{"compound": "gaseous Mg(SiH3)Cl", "system": "name: chloro(silyl)magnesium", "method": "ωB97M-V//ωB97X-D3(BJ)", "RMS radius of the vertically ionized orbital [Å]": 1.9}
{"compound": "gaseous Ta(SiH3)F4", "system": "name: tetrafluoro(silyl)tantalum", "method": "ωB97M-V//ωB97X-D3(BJ)", "RMS radius of the vertically ionized orbital [Å]": 1.7}
{"compound": "gaseous SiMe2(OSiMe3)", "system": "name: dimethyl(trimethylsiloxo)silicon", "method": "ωB97M-V//ωB97X-D3(BJ)", "RMS radius of the vertically ionized orbital [Å]": 1.8}
{"compound": "gaseous PMe2(NCO)", "system": "name: (isocyanato)dimethylphosphine", "method": "ωB97M-V//ωB97X-D3(BJ)", "RMS radius of the vertically ionized orbital [Å]": 1.9}
{"compound": "gaseous Fe(CO)4", "system": "name: tetracarbonyliron", "method": "ωB97M-V//ωB97X-D3(BJ)", "remark": "a ground state's spin is unsure", "RMS radius of the vertically ionized orbital [Å]": 1.5}
{"compound": "gaseous GaMe2(SiCl3)", "system": "name: dimethyl(trichlorosilyl)gallium", "method": "ωB97M-V//ωB97X-D3(BJ)", "RMS radius of the vertically ionized orbital [Å]": 2.3}
{"compound": "gaseous SiMe2(NiPr2)", "system": "name: (diisopropylamido)dimethylsilicon", "method": "ωB97M-V//ωB97X-D3(BJ)", "RMS radius of the vertically ionized orbital [Å]": 1.9}
{"compound": "gaseous SiMe2(NHtBu)", "system": "name: (tert-butylamido)dimethylsilicon", "method": "ωB97M-V//ωB97X-D3(BJ)", "RMS radius of the vertically ionized orbital [Å]": 1.9}
{"compound": "gaseous In(OiPr)2", "system": "name: diisopropoxoindium", "method": "ωB97M-V//ωB97X-D3(BJ)", "RMS radius of the vertically ionized orbital [Å]": 2.1}
{"compound": "gaseous SiEtF", "system": "name: ethylfluorosilicon", "method": "ωB97M-V//ωB97X-D3(BJ)", "RMS radius of the vertically ionized orbital [Å]": 1.7}
{"compound": "gaseous In(vinyl)", "system": "name: vinylindium", "method": "ωB97M-V//ωB97X-D3(BJ)", "RMS radius of the vertically ionized orbital [Å]": 2.0}